Calculated properties

Calculations on the reaction C4H12NSi* + H2O → C4H13NOSi + H* at a full inhibitor layer of bis(dimethylamino)dimethylsilane (bound by SiMe2(NMe2)2 + H* → SiC4H12N* + C2H7N; 2.0 per nm²) on a-MoO3 with 4.1 OH/nm² (Mo native oxide model) (1.46 nm² supercell) with optB88-vdW//r2SCAN+rVV10 (remark: r2SCAN+rVV10 missed its lab check on layers' densities and losses; from a constrained structure, not a true saddle; one patch of a glass that a learned potential made) yield an activation barrier relative to the adsorbed state of 0.68 eV and an ETS relative to the separated reactants of -0.16 eV. With r2SCAN+rVV10, we obtain for the reaction Cl* + Hf(MeCp)2Me(OMe) → Me* + Hf(MeCp)2Cl(OMe) (Hf(MeCp)2Me(OMe) = methoxo(methyl)bis(methylcyclopentadienyl)hafnium) on Cl-terminated monoclinic HfO2(-111) (2.3 terminal and 6.9 bridging Cl nm⁻²) (1.31 nm² supercell) (remark: this method missed its lab check on barriers; includes the strain of a crowded layer) an activation barrier relative to the adsorbed state of 1.71 eV and an ETS relative to the separated reactants of 0.95 eV. Calculations on the reaction N-H* + RuO4 → N-RuO3(OH)* on dimerized Si(100)-(2×1) slab bearing one NH2 per dimer along one side of the row and one H per dimer along the other (1.18 nm² supercell) with rev-vdW-DF2//r2SCAN+rVV10 (remark: r2SCAN+rVV10 missed its lab check on barriers; a lower, reacted state exists; an electron probably moves on adsorption) yield an activation barrier relative to the adsorbed state of 1.07 eV. With RPBE//r2SCAN+rVV10, we obtain for the reaction Hf(MeCp)2Me2 → C14H19Hf* + H* (by C-H scission, with the H going to the surface's N; Hf(MeCp)2Me2 = dimethylbis(methylcyclopentadienyl)hafnium) on bare TiN(100) (1.78 nm² cell) (remark: r2SCAN+rVV10 missed its lab check on barriers) an activation barrier relative to the adsorbed state of 1.55 eV and an ETS relative to the separated reactants of 2.14 eV. Calculations on the reaction C3H4F3S* → C3H3F3 + SH* at a full inhibitor layer of CF3C2H4SH (bound by CF3C2H4SH → C3H4SF3* + ½ H2; 5.7 per nm²) on bare Ru(0001) (1.57 nm² cell) with r2SCAN+rVV10 (remark: this method missed its lab check on layers' densities and losses) yield an activation energy Ea of 2.03 eV, a reaction energy before product desorption of 1.47 eV, a reaction energy to the separated products of 1.80 eV and a desorption energy of the gaseous by-product of 0.33 eV. With r2SCAN+rVV10, we obtain for the reaction Ru(dmbd)(CO)3 → Ru(dmbd)(CO)2* + CO (Ru(dmbd)(CO)3 = tricarbonyl(2,3-dimethylbutadiene)ruthenium) on OH-terminated 4H-SiC(0001) (one OH per surface Si atom) (0.98 nm² supercell) (remark: this method missed its lab check on barriers; from a constrained structure, not a true saddle; on the hexagonally stacked one of this polytype's two terraces) an activation barrier relative to the adsorbed state of 2.04 eV and an ETS relative to the separated reactants of 1.42 eV. Calculations on the reaction OMe* + RuO4 → RuO4(OMe)* (bound by one of its O in the place of that OMe) on SiO2(101) (α-cristobalite, OCH3 coverage 4.9 nm⁻²) (1.63 nm² supercell) with ωB97M-V//r2SCAN+rVV10 (remark: r2SCAN+rVV10 missed its lab check on barriers) yield an activation barrier relative to the adsorbed state of 1.53 eV and an ETS relative to the separated reactants of 1.05 eV. Calculations on the reaction [C6H5N]H* + MoO2(acac)2 → [C6H5N]MoO2(acac)* + Hacac (MoO2(acac)2 = bis(acetylacetonato)dioxomolybdenum) at a full inhibitor layer of aniline (bound by aniline + OH* → C6H6N* + H2O; 4.5 per nm²) on amorphous Al2O3 surface with an OH density of 7.2 nm⁻² (1.11 nm² supercell) with optB88-vdW//r2SCAN+rVV10 (remark: not checked against measurements; crowded by its periodic images; from a constrained structure, not a true saddle; one patch of a glass that a learned potential made; the slab has a lower form) yield an activation barrier relative to the adsorbed state of 4.77 eV. Calculations on the reaction HfCp(OMe)3 → Hf(C5H5)(OMe)2* + OMe* (HfCp(OMe)3 = (cyclopentadienyl)trimethoxohafnium) on bare cubic-phase TaN(100) with a distortion (1.54 nm² supercell) with rev-vdW-DF2//r2SCAN+rVV10 (remark: r2SCAN+rVV10 missed its lab check on barriers; a structure isn't fully relaxed; its electronic state is in doubt; the ideal slab's distortion is peculiar to this cell) yield an activation barrier relative to the adsorbed state of 1.79 eV and an ETS relative to the separated reactants of -2.13 eV. Calculations on the reaction [C5H7O2]* + Mo(C6H6)2 → [C5H7O2]Mo(C6H6)* + C6H6 at a full inhibitor layer of acetylacetone (enol) (bound by Hacac + NH2* → C5H7O2* + NH3; 3.4 per nm²) on a-Si3N4 with 4.3 NH2/nm² and 4.3 NH/nm² (1.16 nm² supercell) with optB88-vdW//r2SCAN+rVV10 (remark: not checked against measurements; from a constrained structure, not a true saddle; its edge-sharing tetrahedra may be unusually reactive; one patch of a glass that a learned potential made; the slab has a lower form; the top may be a constrained point on the way into the layer) yield an activation barrier relative to the adsorbed state of 1.54 eV. With optB88-vdW//r2SCAN+rVV10, we obtain for the reaction Hf(NMe2)4 → C8H23HfN4* + H* (by C-H scission; Hf(NMe2)4 = tetrakis(dimethylamido)hafnium) at a full inhibitor layer of butylphosphonic acid (bound by BuPO3H2 → PC4H10O3* + H*; 3.8 per nm²) on bare (001) face of TiSi2 in the C54 structure (Strukturbericht notation) (1.57 nm² supercell) (remark: not checked against measurements; an unconfirmed saddle; the slab has a lower form) an activation barrier relative to the adsorbed state of 1.64 eV. With r2SCAN+rVV10, we obtain for the reaction C3H8N* + H2 → NMe3 + H* at a full inhibitor layer of trimethylamine (bound by NMe3 → C3H8N* + ½ H2; 3.3 per nm²) on clean (110) surface of molybdenum (1.54 nm² supercell) (remark: this method missed its lab check on layers' densities and losses; the saddle may be that of another motion) an activation barrier relative to the adsorbed state of 0.22 eV, an ETS relative to the separated reactants of 0.11 eV and a largest barrier from a minimum on the path itself of 1.65 eV.